1. ZrN (P6<sub>3</sub>/mmc), initial symmetry P63/mmc: optB86b-vdW DOS within ~0.2 eV of E<sub>F</sub> 0.273 states/eV per atom, energy relative to the rock-salt phase 47.51 meV atom⁻¹
2. VWO<sub>5</sub> (Pmn2<sub>1</sub>), -1.2% (001) biaxial strain: r²SCAN longest W bond length in the first coordination shell 2.100 Å, strain perpendicular to the (001) plane 0.893 %